Computed values

[PBE0] calomel (HgCl) (remark: the highest of several in any direction): LO phonon at Γ = 301 cm⁻¹
[HSE06+D3] olivine-type LiNiPO4 (remark: D3 may have made this false; the highest of several in any direction): LO phonon at Γ = 1210 cm⁻¹
[revPBE] cubic SiP2O7 in Pa-3, No. 205 (remark: the highest of several): LO phonon at Γ = 1277 cm⁻¹
[revPBE] calcite-type FeBO3 in R-3c (remark: the highest of several in any direction): LO phonon at Γ = 1238 cm⁻¹
[r2SCAN+rVV10] orthorhombic K4Nb6O17 in Pna21, No. 33 (remark: the highest of several in any direction): LO phonon at Γ = 945 cm⁻¹
[PBEsol] brucite Mg(OH)2 in P-3m1 (remark: the highest of several in any direction): LO phonon at Γ = 3701 cm⁻¹
[LDA] orthorhombic K3SbS4 in Cmc21, No. 36 (remark: the highest of several in any direction): LO phonon at Γ = 379 cm⁻¹
[revPBE] scheelite-type CaMoO4 in I41/a (remark: the highest of several in any direction): LO phonon at Γ = 874 cm⁻¹